DFT results

We ran PET-OMAD-S (machine-learned potential) on Sn3YN4 [P63/mmc] and found that its lowest optical phonon at the zone centre (negative if imaginary) is -56.09 cm⁻¹.